Simulation summary

amorphous SiO2 with 4.1 OH per nm², band of the C-C stretch of CH3 bonded to C (mixed with the N-C stretch of CH3 bonded to N; one mode per cell) at the reacting site before the step O-H* + O-Hf(NEtMe)3* → (O)2Hf(NEtMe)2* + HNEtMe (earlier: Hf(NEtMe)4 binds at O-H and loses NEtMe as HNEtMe), 1.5 nm² cell
functional: rev-vdW-DF2
remark: such values missed their lab check in r2SCAN+rVV10; one small patch, and a learned potential made the glass
harmonic wavenumber: 1013 cm-1

Si(100)-(2×1) surface made up of H–Si–Si–OH dimers with all OH groups on one side of the row, band of the umbrella of CH3 bonded to C (mixed with the wag of CH2 bonded to C and N; 3 modes per cell) at the reacting site after the step O-H* + Hf(NEtMe)4 → O-Hf(NEtMe)3* + HNEtMe, cell covering 1.2 square nanometres
functional: r²SCAN+rVV10
remark: the product may have lower forms
harmonic wavenumber (intensity-weighted mean): 1382 cm-1